Calculated properties

According to RPA+ on HSE06's orbitals, P hopping between interstitial positions in rutile GeO₂ (q=+5) (remark: r2SCAN's barrier changed by +0.40 eV from the smaller supercell to the larger, so it may not be converged in the cell's size; r2SCAN's value in the smaller cell, where this and the later corrections are taken, differs from the larger cell's by 0.40 eV; this method missed its lab check) has a [0 0 1] migration barrier of 1.73 eV. According to DFT (r2SCAN), a neutral N vacancy in Zr3CN2 (space group Immm) (N-rich) has an energy of formation of 3.52 eV. According to hybrid DFT (HSE06), a (11-20)-oriented ZnGa₄As₄S surface (space group R3m) (ZnGa₄As₄S-terminated, with ZnGa₄As₄S beneath, from the bulk band edges) has an ionisation energy of 5.25 eV. At the DFT (r2SCAN) level, F hopping between interstitial positions in rhombohedral LiTaO₃ (space group R3c) (q=-1) shows a barrier to long-range migration in three dimensions of 0.58 eV. According to DFT (r2SCAN), a (010)-oriented intermetallic ZrRhZn surface (space group Cmcm) (terminated by 2 Zn, with Rh beneath) has a vacuum work function of 4.17 eV. At the DFT (r2SCAN) level, a (111)-oriented intermetallic SrRh₂Ga₂ surface (space group Fddd) (Sr-terminated, with Ga beneath) shows a γ_surf of 1.09 J m-2. At the r2SCAN+rVV10 with HSE06 band edges level, a F_Te center in Ag₂Al₂Te₃Se (space group C2) (2a site at x = 0, y = 0.71, z = 0, growth conditions giving the lowest defect formation energy) shows a formation energy E_f of the defect with charge +1 for a Fermi level at the top of the valence band of 1.28 eV and a formation energy E_f of the defect with charge -1 for a Fermi level at the top of the valence band of 3.42 eV. At the hybrid DFT (HSE06) level, a N_Te center in barium yttrium silver telluride BaYAgTe₃ (space group Cmcm) (direct coordinates 0 0.08 0.25, Wyckoff symbol 4c) shows a transition level ε(0/−) measured from the VBM of 0.02 eV and a transition level ε(0/−) measured down from the CBM of 1.34 eV. At the DFT (r2SCAN) level, the (0001) surface of BaMg2FeH8 (space group P-3m1) (ending in H over Ba, from the bulk band edges) shows an ionisation energy of 4.07 eV. At the DFT (r2SCAN) level, a (001)-oriented Sc₅AsSe₄ surface (space group Immm) (ScSe-terminated, with Se beneath) shows a vacuum work function of 3.07 eV. According to r2SCAN with HSE06 band edges, a v_Mg center in magnesium copper arsenide MgCuAs (space group P4/nmm) (defect formation energy minimized over growth conditions) has a formation energy ΔE_f with the Fermi level at the center of the bandgap of -0.16 eV. According to DFT (r2SCAN), a (100)-oriented cubic perovskite CsCdF₃ surface (space group Pm-3m) (CsF-terminated, with CdF₂ beneath, from the bulk band edges) has an ionisation energy of 5.94 eV. At the r2SCAN+rVV10 with HSE06 band edges level, an O_Te center in indium telluride InTe (space group R3m) (3a site at x = 0, y = 0, z = 0.28, growth conditions giving the lowest defect formation energy) shows a formation energy E_f of the defect with charge 0 for a Fermi level at the top of the valence band of 1.20 eV, a formation energy E_f of the defect with charge -1 for a Fermi level at the top of the valence band of 2.37 eV and a formation energy E_f of the defect with charge -2 for a Fermi level at the top of the valence band of 3.37 eV. At the DFT (r2SCAN) level, Pd hopping between interstitial positions in zinc-blende GaSb (space group F-43m) (q=0) shows a barrier to long-range migration in three dimensions of 0.35 eV. According to DFT (r2SCAN), a (001)-oriented intermetallic MgNiIr surface (space group Imma) (terminated by half a plane of Ni, with Mg beneath) has a vacuum work function of 4.14 eV. At the r2SCAN with HSE06 band edges level, a v_Ta center in M'-LuTaO₄ (remark: further charges may be stable) shows a number of unpaired electrons (q = 0) of 1, a number of unpaired electrons (q = -1) of 2 and a number of unpaired electrons (q = -5) of 0.00. At the hybrid DFT (HSE06) level, a v_Pd center in CuPdSbS₃ (space group P2₁2₁2₁) shows a transition level ε(0/−) measured from the VBM of 0.29 eV, a transition level ε(0/−) measured down from the CBM of 1.05 eV, a transition level ε(−/2−) measured from the VBM of 0.60 eV and a transition level ε(−/2−) measured down from the CBM of 0.74 eV. At the DFT (r2SCAN) level, the (11-20) face of lutetium cobalt boride LuCo₃B₂ (space group P6/mmm) (terminated by half a plane of Co, with LuCoB₂ beneath) shows a surface relaxation Δz of the outer Co atoms (relative to the slab center, outward positive) of -0.10 Å. According to DFT (r2SCAN), a v_Sn× center in intermetallic ScCu₄Sn (space group F-43m) (under tin-rich conditions) (remark: ends as Cu on Sn's site beside a vacancy of Cu) has an energy of formation of -0.42 eV. According to r2SCAN on a learned potential's paths, vacancy-mediated C self-diffusion in rock-salt HfC (path: the easiest) has a migration barrier of 5.10 eV. At the DFT (r2SCAN) level, the (110) surface of Ca4InO5 (space group I4/m) (ending in half a plane of InO over CaO) shows a γ_surf of 0.62 J m-2. According to r2SCAN+rVV10 with HSE06 band edges, In on Ag's site in Ag2In2TeSe3 (space group C2) (remark: further charges may be stable) has a transition level ε(2+/+) measured from the VBM of 0.88 eV, a transition level ε(2+/+) measured down from the CBM of 0.05 eV, a transition level ε(+/0) measured from the VBM of 0.89 eV and a transition level ε(+/0) measured down from the CBM of 0.03 eV. According to r2SCAN+rVV10 with HSE06 band edges, N on O's site in PrOBr (space group P4/nmm) has an emission FWHM at 300 K for electron capture in charge state 0 of 0.53 eV. At the r2SCAN with HSE06 band edges level, a v_Zn center in magnesium zinc selenide MgZn₄Se₅ (space group P3m1) (1b site (1/3, 2/3, 0.7)) shows a number of unpaired electrons (q = +2) of 0.00, a number of unpaired electrons (q = -1) of 1 and a number of unpaired electrons (q = -2) of 0.00.